DFT results

| compound | space group | system | functional | remark | result | expt. |
|---|---|---|---|---|---|---|
| tetragonal GeO2 | - | - | HSE | - | theoretical energy gap 3.69 eV | band gap = 4.6 eV (rutile) |
| Al4Te2SeS | No. 156 | - | GLLB-SC | doubtful | CBM effective mass 0.46 m_0 | - |
| Ti2S3Se | P3m1 | - | PBE+D3(BJ) | - | mass density 3.947 g/cm^3; average nearest-neighbour interatomic distance 2.448 angstrom; lattice parameter a 3.343 angstrom; c-axis length 11.77 angstrom; average distance from the Ti site to its 6 nearest neighbors 2.462 angstrom | - |
| AuCu3Sn4 | No. 10 | uniaxially strained by +3% along [100], zero transverse strain | vdW-DF-cx | doubtful: the k-mesh, or the interpolation on it, may be too coarse | DOS within ~0.2 eV of EF 0.346 states/eV per atom | - |
| In4AsN3 | No. 215 | - | GGA-PBE | - | B0 92 GPa | - |
| TaW3S2Se6 | No. 6 | [001] axis strained uniaxially by -1.5% | DFT-LDA | - | DOS within ~0.4 eV of EF 0.258 states/eV per atom; E_strain 1.234 meV per atom; uniaxial stress (tension positive) -1.447 GPa | - |
| Ti3S4Te2 | No. 164 | - | MACE-MPA-0 (machine-learned potential) | doubtful: it includes the strain energy of another functional's geometry | E_f -1.01 eV/atom | - |
| LaAl2Pb2 | No. 164 | - | GGA-PBE | - | cell volume per atom 29.0 Å³ per atom | - |
| CoPt3Cu2 | No. 156 | -4.5% biaxial strain parallel to (11-20) | GGA-PBEsol | - | lattice parameter a 2.629 angstrom; c-axis length 12.27 angstrom; mass density 16.67 g/cm^3; average nearest-neighbour interatomic distance 2.466 angstrom; minimum first-shell coordination distance d_min of Co 2.385 angstrom; longest Co–neighbour distance in the first coordination sphere 2.826 angstrom | - |
| CdI2 | - | two-dimensional structure | PET-OMAD-S (machine-learned potential) | - | average two-dimensional elastic modulus E2D 21.50 N/m | - |
| Ni3CdGe4O8 | No. 6 | - | GGA-PBE | not the ground state | E_f -0.78 eV/atom | - |
| Au | Fm-3m | - | r²SCAN | - | DOS within ~0.2 eV of EF 0.269 states/eV per atom; Fermi-surface average of vF 14.16 10⁵ m/s | - |
| Ga8Se7S | No. 156 | - | PET-MAD-S 1.6+D3(BJ) (machine-learned potential) | - | VRH shear modulus G 20.46 GPa; VRH Young's modulus 51.30 GPa; second-order elastic constant C11 101.8 GPa; second-order elastic constant C12 27.66 GPa; second-order elastic constant C13 10.92 GPa; second-order elastic constant C33 43.05 GPa | - |
| SbTaP2I2 | No. 187 | external pressure of 1.5 GPa | DFT-LDA | - | DOS within ~0.2 eV of EF 0.405 states/eV per atom | - |
| MoMnB8 | P2/m | - | SevenNet-l3i5 (machine-learned potential) | - | lowest optical phonon frequency at Γ (imaginary shown as negative) 132.3 cm-1 | - |
| rock-salt VH | No. 225 | - | GGA-PBEsol | - | mass density 5.820 g/cm^3; average nearest-neighbour interatomic distance 1.950 angstrom; lattice parameter a 3.899 angstrom; average distance from the V site to its 6 nearest neighbors 1.950 angstrom | VH (phase not stated): density = 5.4 g/cm³ |
| Al5NP4 | No. 44 | [010] axis strained uniaxially by +1.6% | PET-OMAD-S (machine-learned potential) | - | cell volume per atom 18.0 Å³ per atom | - |
| FeSnAs2O8 | C2/m | - | PBE+U | - | cell volume per atom 13.3 Å³ per atom | - |
| FeNbO4 | No. 65 | -2% biaxial strain parallel to (001) | GGA-PBEsol | not the ground state | total magnetic moment per atom 0.82 Bohr magnetons per atom | - |
| Zr2Ti2Hf3Si5 | C2 | at 1.5 GPa | r²SCAN | - | longest Si–neighbour distance in the first coordination sphere 3.618 angstrom; volume change -1.159 % | - |
| Pb2LaNbO6 | No. 12 | +1% biaxial strain parallel to (010) | MACE-MPA-0 (machine-learned potential) | - | cell volume per atom 16.1 Å³ per atom | - |
| Ca2InPO2 | No. 139 | - | MACE-MPA-0 (machine-learned potential) | - | lowest optical phonon frequency at Γ (imaginary shown as negative) -156.8 cm-1 | - |
| face-centered cubic Rh | - | - | GFN1-xTB (tight binding) | - | B0 194 GPa | bulk modulus = 271 GPa (fcc) |
| ZrWC2 | No. 25 | uniaxially strained by -3% along [001], zero transverse strain | WC | - | DOS within ~0.2 eV of EF 0.721 states/eV per atom; Fermi-surface average of vF 3.086 10⁵ m/s | - |